{"formula": "amorphous Ga-Zn oxide (Ga:Zn = 1:2)", "case": "Zn atom (neighbours O at 1.93, 2.00, 2.06 and 2.11 Å; nearest metal Zn at 2.70 Å; 3.72 Å from the defect) at an O vacancy holding one H (charge 0; as H on metal; the missing O was bonded to 1 Ga and 3 Zn; nearest metals Ga at 2.0 Å, Zn at 2.0 Å, Zn at 2.5 Å, Zn at 2.5 Å and Zn at 2.8 Å)", "xc": "LAK on r2SCAN geometries", "remark": "not checked against measurements; a learned potential made the glass; the isotropic part lacks core polarization; this form is never the stable one in HSE06", "isotropic ⁶⁷Zn hyperfine coupling [MHz]": 10.4, "principal ⁶⁷Zn hyperfine value (smallest in size) [MHz]": 9.2, "principal ⁶⁷Zn hyperfine value (middle in size) [MHz]": 9.6, "principal ⁶⁷Zn hyperfine value (largest in size) [MHz]": 12.5}
{"formula": "amorphous 1:1:4 indium-gallium-zinc oxide", "case": "Zn atom (neighbours O at 1.93, 1.96 and 2.01 Å; H at 1.75 Å; nearest metal Ga at 2.94 Å; 1.75 Å from the defect) at an O vacancy holding one H (charge 0; as H on metal; the missing O was bonded to 1 Ga and 2 Zn; nearest metals Ga at 1.9 Å, Zn at 2.0 Å, Zn at 2.3 Å, In at 2.8 Å and Zn at 3.5 Å)", "xc": "DFT-r2SCAN", "remark": "not checked against measurements; a learned potential made the glass; it may ionize in a larger cell; the isotropic part lacks core polarization; this form is never the stable one in HSE06", "isotropic ⁶⁷Zn hyperfine coupling [MHz]": 8.3, "principal ⁶⁷Zn hyperfine value (smallest in size) [MHz]": 7.3, "principal ⁶⁷Zn hyperfine value (middle in size) [MHz]": 7.9, "principal ⁶⁷Zn hyperfine value (largest in size) [MHz]": 9.8}
{"formula": "amorphous 2:1:3 indium-gallium-zinc oxide", "case": "Zn atom (neighbours O at 1.85, 1.87 and 2.10 Å; nearest metal Zn at 2.64 Å; 2.03 Å from the defect) at an O vacancy with one H 3.5 Å away (charge 0; as H on metal; the missing O was bonded to 1 Ga and 3 Zn; the metals nearest to the vacant site are Zn at 1.6 Å, Zn at 2.0 Å, Zn at 2.0 Å, Zn at 2.2 Å and Zn at 3.2 Å)", "xc": "HSE06 on r2SCAN geometries", "remark": "not checked against measurements; a learned potential made the glass; the isotropic part lacks core polarization; this form is never the stable one in HSE06", "isotropic ⁶⁷Zn hyperfine coupling [MHz]": 46.3, "principal ⁶⁷Zn hyperfine value (smallest in size) [MHz]": 38.1, "principal ⁶⁷Zn hyperfine value (middle in size) [MHz]": 42.5, "principal ⁶⁷Zn hyperfine value (largest in size) [MHz]": 58.1}
{"formula": "amorphous 1:3:6 indium-gallium-zinc oxide", "case": "Zn atom (neighbours O at 1.94, 1.97, 1.98, 2.16 and 2.37 Å; nearest metal Zn at 2.91 Å; 4.36 Å from the defect) at an O vacancy holding one H (charge 0; as H on metal; the missing O was bonded to 1 In, 1 Ga and 2 Zn; nearest metals Ga at 1.9 Å, Zn at 2.0 Å, Zn at 2.3 Å, In at 2.8 Å and Ga at 3.6 Å)", "xc": "DFT-r2SCAN", "remark": "not checked against measurements; a learned potential made the glass; it may ionize in a larger cell; the isotropic part lacks core polarization; this form is never the stable one in HSE06", "isotropic ⁶⁷Zn hyperfine coupling [MHz]": 23.7, "principal ⁶⁷Zn hyperfine value (smallest in size) [MHz]": 22.4, "principal ⁶⁷Zn hyperfine value (middle in size) [MHz]": 22.8, "principal ⁶⁷Zn hyperfine value (largest in size) [MHz]": 25.9}